Sr2NiUO6 (space group P21/c), (010) surface, ending in half a plane of O over half a plane of O and Sr, from the bulk band edges
functional: DFT-HSE06
ionization potential (IP): 6.67 eV

(1 1 1) cubic Ni1 O6 Sr2 Te1 surface (space group Fm-3m), outermost layer a half-occupied layer of Ni, subsurface SrO3, from the bulk band edges
functional: DFT-HSE06
ionization potential (IP): 5.77 eV

Zn5SeS4 (space group I-4m2), (1110) surface, ending in Zn5SeS4 over Zn5SeS4, from the bulk band edges
functional: DFT-HSE06
ionization potential (IP): 6.58 eV

MgCd2Te3 (space group Cc), (010) surface, ending in MgCdTe2 over MgCdTe2, from the bulk band edges
functional: r²SCAN+rVV10
ionization potential (IP): 5.75 eV

(0 1 0) monoclinic Ca6 Ni5 O15 surface (space group P21), outermost layer Ca2O, subsurface CaO, from the bulk band edges
functional: r²SCAN+U
ionization potential (IP): 4.31 eV

AuScO2 (space group R-3m), (01-12) surface, ending in O over AuSc, from the bulk band edges
functional: DFT-HSE06
ionization potential (IP): 5.42 eV

(1 0 0) orthorhombic Cl7 Ga3 surface (space group Pna21), outermost layer a half-occupied layer of Cl, subsurface Cl, from the bulk band edges
functional: r²SCAN+rVV10
ionization potential (IP): 7.37 eV

(0 0 1) monoclinic Ca1 Nb2 O6 surface (space group C2/m), outermost layer O, subsurface Nb, O and O, from the bulk band edges
functional: DFT-HSE06
ionization potential (IP): 7.52 eV

(0 1 -1) triclinic Cr3 F8 In2 surface (space group P-1), outermost layer In (out of InF), subsurface F, F, Cr, InF, F, Cr, F, F (out of InF) and Cr, from the bulk band edges
functional: r²SCAN+U+rVV10
ionization potential (IP): 4.53 eV

(0 0 1) orthorhombic Au2 Ba1 S4 Sn1 surface (space group C2221), outermost layer a half-occupied layer of Ba, subsurface S, from the bulk band edges
functional: DFT-HSE06
ionization potential (IP): 4.15 eV

(1 1 0) orthorhombic O5 Si1 Zn2 surface (space group Imm2), outermost layer a half-occupied layer of O, subsurface ZnO, from the bulk band edges
functional: DFT-HSE06
ionization potential (IP): 7.66 eV

(1 1 -1) monoclinic ordered Cd0.5Zn0.5Te0.75Se0.25 surface (space group C2), outermost layer Te, subsurface CdZn, from the bulk band edges
functional: r²SCAN+rVV10
ionization potential (IP): 5.48 eV

(1 0 0) tetragonal WO3 surface (space group P4/ncc), outermost layer a half-occupied layer of WO, subsurface O, from the bulk band edges
functional: DFT-HSE06
ionization potential (IP): 9.53 eV

(01-12) rhombohedral Ag1 F3 Mg1 surface (space group R-3c), outermost layer AgF, subsurface F, from the bulk band edges
functional: DFT-r2SCAN
ionization potential (IP): 6.55 eV

(1 0 0) schafarzikite-type MnSb2O4 surface, outermost layer SbO2, subsurface Sb, from the bulk band edges
functional: r²SCAN+U
ionization potential (IP): 5.83 eV

(1 1 0) alpha-CaAlF5 surface, outermost layer F, subsurface F and Ca, from the bulk band edges
functional: DFT-HSE06
ionization potential (IP): 10.47 eV

(1 1 0) rocksalt RbF surface (space group Fm-3m), outermost layer a half-occupied layer of RbF, subsurface RbF, from the bulk band edges
functional: DFT-r2SCAN
ionization potential (IP): 6.25 eV

(0 0 1) tetragonal O3 S1 Zn4 surface (space group I-42m), outermost layer a half-occupied layer of Zn, subsurface 2 O, from the bulk band edges
functional: DFT-r2SCAN
ionization potential (IP): 5.51 eV

(1 0 1) orthorhombic Ba1 Cu1 O7 V2 surface (space group Pnma), outermost layer 2 O, subsurface Cu, V, 2 O and 2 O, from the bulk band edges
functional: DFT-HSE06
ionization potential (IP): 8.91 eV

(2 -2 1) triclinic Ca4 Hf1 N4 surface (space group P-1), outermost layer Ca4 Hf1 N4, subsurface Ca4 Hf1 N4, from the bulk band edges
functional: DFT-r2SCAN
ionization potential (IP): 2.78 eV

(1 1 0) cubic Ba2 H6 Ru1 surface (space group Fm-3m), outermost layer 2 H, subsurface Ba2RuH2, from the bulk band edges
functional: DFT-r2SCAN
ionization potential (IP): 3.80 eV

(1 0 0) LT-TiPtGe surface, outermost layer TiGe, subsurface Pt, from the bulk band edges
functional: DFT-r2SCAN
ionization potential (IP): 4.44 eV

(1 0 0) monoclinic Ni1 O8 P2 Sr2 surface (space group P21/c), outermost layer a half-occupied layer of Sr2O2, subsurface PO, from the bulk band edges
functional: DFT-HSE06
ionization potential (IP): 5.91 eV

(1 1 0) orthorhombic Ba1 P10 surface (space group Cmc21), outermost layer P, subsurface P and P, from the bulk band edges
functional: DFT-r2SCAN
ionization potential (IP): 5.17 eV